First-principles data

According to rev-vdW-DF2, a single Br-for-Si substitution 4.6 Å deep in the Si/Ti-terminated C54-TiSi2(131) slab (a < b < c setting) has a vertical offset of Br above the highest atoms of the clean substrate of -4.50 angstrom, an off-site displacement of Br of 0.09 angstrom, a Br–Ti NN distance of 2.54 angstrom, a Br–Si NN distance of 2.81 angstrom, a Br Bader charge of -0.72 e and a largest host-lattice atomic displacement u_max of 0.42 angstrom. According to one-shot HSE06 on r2SCAN+rVV10 orbitals and geometries, a free-standing (100) film of 6 cation layers cut from antipolar orthorhombic (Pbca) HfO2 (indexed on a 10.0 × 5.2 × 5.0 Å cell, with 2 × (O replaced by NH) on each face per 26 Å² cell) (remark: not checked against measurements; the bare film is only metastable) has an E(products) − E(reactants) per O replaced by NH when the bare slab reacts with NH3 and liberates H2O of 0.807 eV. At the RPBE level, InAs (space group F-43m) ([100] compression with full transverse and shear relaxation) shows a true stress in compression at 0.8% strain of 0.35 GPa, a true stress in compression at 2% strain of 0.86 GPa, a true stress in compression at 4% strain of 1.62 GPa, a true stress in compression at 6% strain of 2.32 GPa, a true stress in compression at 8% strain of 2.94 GPa and a true stress in compression at 10% strain of 3.47 GPa. According to r2SCAN ΔSCF on r2SCAN+rVV10 geometries, a surface Zn atom (bonded to 3 O, and to N of the adsorbate; 1.3 Å below the adsorbate-free surface's top heavy atom) beside intact adsorbed HNMe2 on hydroxyl-covered wurtzite-type ZnO(0001) bearing 5.6 bridge-bonded OH groups per square nanometer (adsorbed at an areal density of 0.92/nm²) (remark: the slab has an unscreened polarization field; the slab's own field lowers the top's lines by roughly 0.2 eV against the substrate's; its calibration, in a metal, may not carry over; a bond of the surface opens) has a BE(Zn 2p3/2) relative to E_vac of the surface prior to adsorption (single-line experimental calibration) of 1024.28 eV. At the r2SCAN+rVV10 level, the ligand transfer F* + GaCl3 → Cl* + GaFCl2, which hands Cl to a top Al atom (originally bonded to 3 O and 3 F) on (0001) surface of fluorinated α-Al2O3, 15.3 F atoms/nm² (surface area of 1.37 nm² per cell) (remark: not checked against measurements; a surface atom is also pulled from its site) shows a ΔE from separated reactants to adsorbed products, prior to desorption of 1.62 eV. At the GGA-PBEsol level, N on S's site in 2H-WS2 (space group P63/mmc) (2H polytype, at the measured lattice, charge -1, C3v symmetry) shows an average distance between the defect N atom and 3 neighboring W atoms of 2.021 angstrom. According to HSE06 on r2SCAN geometries, a Zn atom (bonded to 4 O; 2.56 Å from the defect) at interstitial H (charge +1; as a hydroxyl; nearest metals Ga at 2.4 Å, Zn at 2.6 Å, Ga at 2.6 Å, Zn at 3.1 Å and Ga at 3.1 Å) in amorphous gallium zinc oxide with an atomic Ga:Zn ratio of 5:1 (remark: such values missed their lab check; a learned potential made the glass; includes a lasting rearrangement of the glass) has a QCC C_Q for Zn-67 of 21.7 MHz. According to LAK on r2SCAN geometries, an In atom (with a share of the trapped electrons; neighbours O at 2.08, 2.26, 2.26, 2.35 and 2.49 Å; nearest metal In at 3.02 Å; 2.81 Å from the defect) at interstitial H (charge -1; as a hydroxyl; nearest metals In at 2.6 Å, In at 2.8 Å, In at 2.8 Å, In at 2.8 Å and In at 3.2 Å) in amorphous In-Zn oxide (In:Zn = 2:1) (remark: such values missed their lab check, which had only other elements; a learned potential made the glass; it may ionize in a larger cell; metals trap two of the electrons, and in HSE06 such forms are almost never as stable as charge +1; includes a lasting rearrangement of the glass) has a nuclear quadrupole interaction constant C_Q(¹¹⁵In) of -317 MHz and an EFG asymmetry parameter η of 0.09. According to CCSD(T)//ωB97X-D3(BJ), the gas-phase ligand exchange via proton transfer InF3 + (CH3)3CNH2 → In((CH3)3CNH)F2 + HF has a 298 K reaction enthalpy of 5.6 kJ mol⁻¹. At the HSE level, Sr replacing Hf complexed with W replacing Hf (Sr_Hf–W_Hf) in HfZrO4 (space group Pc) (polar orthorhombic phase, Hf and Zr in alternate (001) planes, charge +1, spin 1/2, about C1 symmetry, nucleus: Sr with 8 O at 2.31 to 3.04 Å, part of the defect, 2.32 Å from the atom with the most spin) (remark: this charge is never the stable one; the isotropic part lacks core polarization) shows a ⁸⁷Sr Fermi contact constant a of -19.3 MHz and an axial hyperfine constant b(⁸⁷Sr) (with A∥ = a + 2b) of -6.90 MHz. At the r2SCAN on HSE06 geometries level, Ca replacing Al complexed with Mg replacing Al (Ca_Al–Mg_Al) in wurtzite AlN (charge -1, spin 1/2, about Cs symmetry, nucleus: Al with 4 N at 1.87 to 1.90 Å, 4.5 Å from the atom with the most spin, mean of 2 alike) shows a ²⁷Al CQ of 2.29 MHz and a spin density integrated over the atom's Voronoi cell of 0.005 electrons. According to rev-vdW-DF2//r2SCAN+rVV10, the reaction SiH3Cl(g) → SiH2Cl* + H* (dissociative adsorption) at two top atoms that face each other across a trough (bare Si and bare Si) on otherwise H-terminated Si(110) (A = 1.25 nm² per surface cell) (remark: not checked against measurements) has a binding energy before reaction (negative if bound) of -0.25 eV and an energy of the product relative to the separated reactants of -2.41 eV. According to r2SCAN ΔSCF on r2SCAN+rVV10 geometries, a C atom (bonded to 3 H and Si; one of 3 alike) of intact adsorbed SiMe3(OH) on pristine NiSi(010) in the Pnma setting with b as the smallest lattice parameter (adsorbed at an areal density of 0.89/nm²) (remark: not checked against measurements; the thin slab distorts; the surface is metastable, as it has a lower form) has an initial-state part of the C 1s shift (relative to C bonded to 3 H and Si in gaseous SiMe3(OH), after adding the adsorbate-free surface's work function) of 1.44 eV. According to LC-ωPBE-D3(BJ)/SMD//B3LYP-D4, the attack of two HF molecules in water that cleaves the Ta–O bond of TaO(OH)2-OTaO(OH)2 (a molecular model of Ta2O5) (3 extra explicit H2O, [preassociated etchant] = 1 M, via initial coordination of the entering group to the metal) (remark: this method missed its lab check; rough, as its top isn't a saddle; the metal has fewer neighbors than in many solids, so may react far more easily than its film; the metal may hold too few waters; ωB97M-V's barriers on metals are below measured ones; forms with a further bridge, which can be much lower, were left out) has a log10 of the per-bond transition state theory rate in s⁻¹ at 25 °C with 1 M preformed etchant complex of 0.5. At the PBEsol on rescaled r2SCAN geometries level, O at an interstitial site (O_i) in WN (space group Pm-3m) (most stable, O-for-N kick-out, O surrounded by 4 W, host N relaxed off lattice sites, reservoir O2(g)) (remark: not checked against measurements; the lowest interstitial has a host atom off its site, which may take a high barrier to reach; in the undisturbed crystal it would dissolve less, bind to vacancies much more strongly and perhaps move faster) shows a solution energy E_sol excluding zero-point energy of -1.92 eV and a ΔE_sol (with r2SCAN ZPE correction) of -1.89 eV. At the r²SCAN level, substitutional Mn_Sc at the coincidence boundary between Al3Sc (111) and Si-terminated 3C-SiC (111) (A = 1.16 nm² per solute, coincidence lattice of 4:13 surface meshes, azimuthal rotation 13.9°, SiC strained by 4.1% and 4.1%) (remark: this method missed its lab check; an idealized interface, with no sites tried inside the SiC; the conductor would break within itself first) shows a change in Griffith work of interfacial separation per solute atom (Rice-Wang, negative if embrittling), solute on the Al3Sc fracture surface of 0.77 eV and a ΔW_sep (solute on the Al3Sc fracture surface) of 0.11 J m-2. According to r2SCAN on r2SCAN+rVV10 geometries, an isolated slab with 6 metal-atom layers built from bulk ferroelectric Pca21 ZrO2 in the (001) orientation (polar axis ∥ c, 1×2 cell (53 Å²), per cell: 2 OH⁻ added on the (+) face, as many H⁺ on the (−) face, 2 mid-film Zr replaced by Y, 1 O vacancy) (remark: not checked against measurements; the doped film is only metastable; includes a rearrangement of a face; sensitive to the arrangement of H; its sign can depend on which middle layer the dopants took) has a doping-induced change in the vacuum level difference (positive polar surface minus negative polar surface) of -1.39 eV. According to HSE06 on r2SCAN geometries, an O atom (bonded to 4 In; 3.83 Å from the defect) at an O vacancy holding one H (charge -1; as H on metal; the missing O was bonded to 4 In; nearest metals In at 1.7 Å, In at 1.9 Å, In at 2.6 Å, In at 2.6 Å and In at 4.0 Å) in amorphous indium gallium zinc oxide with an atomic ratio of In:Ga:Zn = 10:1:1 (remark: such values missed their lab check; a learned potential made the glass; it may ionize in a larger cell; metals trap two of the electrons, and in HSE06 such forms are almost never as stable as charge +1) has a ¹⁷O quadrupolar coupling constant C_Q of -3.45 MHz. At the r2SCAN+rVV10 level, an isolated Al adatom at an Sb-alloyed A-type step edge on Al(111) (Sb in alternate edge sites) (remark: the adatom is metastable, as it's lower once it enters or rearranges the surface; the added element's arrangement is assumed) shows an E(step foot) − E(terrace) of -0.548 eV. At the r2SCAN+rVV10 level, C2H4 on the GaN(0001) surface with 3/4 ML NH2 and 1/4 ML NH3 on the top Ga atoms (molecularly adsorbed at 0.95 per nm²) (remark: the slab has an unscreened polarization field) shows a surface distortion energy of 0.00 eV, a distortion energy of the adsorbate, E_dist,ads of 0.00 eV, an interaction term of the adsorption energy, with adsorbate and surface in their deformed geometries of -0.24 eV, a nonlocal dispersion contribution to the adsorption energy of -0.13 eV, a ZPE change on adsorption of 0.02 eV and a highest harmonic vibrational frequency of the adsorbate of 3218 cm^-1. At the r2SCAN+rVV10//rev-vdW-DF2 level, the reaction NiCp(NO)* → Ni(NO)* + (Cp)* on Al/Ni-terminated NiAl(110) precovered with 4.3 C2H5 per nm² (0.94 nm² cell) (remark: the same calculation in rev-vdW-DF2 missed its lab check on clean surfaces' barriers; the layer rearranges into a higher form than its reference, and a lower one may exist; a lower path may have been missed; only an estimate, as no saddle converged) shows a reaction barrier measured from the adsorbed reactant of 2.50 eV and an energy of the activated complex relative to the reactant in the gas phase of 0.03 eV. At the harmonic transition-state theory on RPBE//rev-vdW-DF2 level, the reaction Ti(N(CH3)2)2Cl2* → Ti(N(CH3)2)Cl2* + N(CH3)2* on Al-terminated Al3Ti(110) precovered with 17.1 H per nm² (1.4 nm² cell) (remark: the layer rearranges into a higher form than its reference, and a lower one may exist; the search may have missed a lower arrangement of the layer; may be too fast, as any rise to the separated fragments isn't counted; the reactant is unbound in this method, so this means little) shows a log10 k_fwd (s⁻¹) at 200 °C of 8.2, a log10 k_fwd (s⁻¹) at 300 °C of 9.1 and a log10 k_fwd (s⁻¹) at 400 °C of 9.8. According to r²SCAN, an O atom (bonded to 2 In and 1 Ga; 2.74 Å from the defect) at an O vacancy holding one H (charge -1; as H on metal; the missing O was bonded to 4 In; nearest metals In at 2.0 Å, In at 2.1 Å, In at 2.3 Å, In at 2.4 Å and In at 3.8 Å) in amorphous indium gallium oxide with an atomic In:Ga ratio of 1:1 (remark: not checked against measurements; a learned potential made the glass; it may ionize in a larger cell; metals trap two of the electrons, and in HSE06 such forms are almost never as stable as charge +1; without the cell's charged background, about 0.2 eV higher per unit of positive charge; with the core hole its sign may differ) has an O 1s binding energy shift without final-state effects, relative to the O average in the defect-free film of -0.48 eV and a defect-induced initial-state shift in the O 1s binding energy of the same atom of -0.07 eV. According to r2SCAN+rVV10, a shorted capacitor of wurtzite Al0.67Sc0.33N (0001) between Ti-ended TiN(111) electrodes (8 cation planes thick, ordered alloy with zigzag chains of the rarer cation, rock-salt TiN strained to fit the film, single domain, with Al in place of the metal of the electrode's first plane at its top interface, polarized toward the top interface) (remark: the same calculation in HSE06 missed its lab check; the electrode is strained by up to 5.6%) has an electron barrier height for polarization directed away from the interface of 0.67 eV, a Φn (P pointing toward the interface) of 1.65 eV, a Φp (P pointing away from the interface) of 2.71 eV and a hole Schottky barrier height with polarization pointing toward the interface of 1.73 eV.